Simulation summary

[rev-vdW-DF2] In_Pt in PtSi(011) (Si-terminated, site depth 1.0 Å), indexed with b < a < c, In off-site after relaxation (remark: this method missed its lab check on pure metals): substitution energy of In for Pt (In referenced to gas-phase InH3 minus 3/2 H2, Pt to solid Pt) = -1.00 eV
[RPBE//rev-vdW-DF2] adlayer of TiCp on Al-terminated Al3Ti(110), in-plane cell area 1.87 nm² (remark: not checked against measurements; the program warned about an electronic state): ΔE_f per adsorbate at 1.6 nm^-2 vs. Ti(s), CH4(g), H2(g), mean = 5.06 eV, ΔE_f per adsorbate at 3.7 nm^-2 vs. Ti(s), CH4(g), H2(g), mean = 5.66 eV, ΔE_f per adsorbate at 4.3 nm^-2 vs. Ti(s), CH4(g), H2(g), mean = 5.90 eV